According to DFT (r2SCAN), BiSnF7 (P21/c) has an effective mass of electrons of 1.00 m0. At the DFT (r2SCAN) level, Ca<sub>2</sub>Ni<sub>3</sub>PtSi<sub>4</sub> (P-4m2, No. 115) shows a real part ε<sub>1</sub> of the complex permittivity for 633 nm light of -5.6 and an imaginary dielectric function ε<sub>2</sub>(633 nm) of 13. According to r2SCAN+U shifted to the HSE06 gap, LiGaVO<sub>4</sub> (C2/m, No. 12) has an index of refraction for b-polarized light (589 nm) of 2.04, a real part of the refractive index at 589 nm with the electric field 21° off the a axis of 2.20 and a refractive index (589 nm, 14° from c) of 2.24. According to DFT (r2SCAN), CsRb<sub>3</sub>Au<sub>4</sub> (R-3m, No. 166) has a computed E<sub>gap</sub> of 0.8 eV. According to DFT (r2SCAN), CaMnAl11 (C2/m) has a plasma energy of 4.36 eV, an RMS Fermi velocity of 5.60 ×10⁵ m/s, a resistivity–mean free path product (ρλ) of 15.7 ×10⁻¹⁶ Ω m², a minimum plasma energy ħω_p of 2.93 eV, a maximum Drude plasma frequency of 5.13 eV and a ρλ along the most favorable axis of 11.7 ×10⁻¹⁶ Ω m². At the r2SCAN+rVV10 level, BaGaBi<sub>3</sub> (Pmn2<sub>1</sub>, No. 31) shows a DOS at the Fermi level (SOC included) of 0.53 per eV per atom. At the DFT (r2SCAN) level, NbVMo6 (Amm2) shows a mean Nb Bader volume of 14.2 Å³, a mean V Bader volume of 11.0 Å³ and a mean Mo Bader volume of 16.6 Å³. According to r2SCAN+rVV10, Rb<sub>2</sub>Sn<sub>3</sub>Br<sub>8</sub> (C2/m, No. 12) has a computed E<sub>gap</sub> of 2.8 eV.